Calculated properties

| Compound | Symmetry | Theory | Result |
|---|---|---|---|
| Mg5Bi | Pmmn | r2SCAN meta-GGA | mean Bader charge (Mg) 0.52 e; mean Bader charge (Bi) -2.59 e |
| Tl5TaS4Cl2 | Amm2 | r2SCAN+rVV10 | energy of formation -0.88 eV/atom |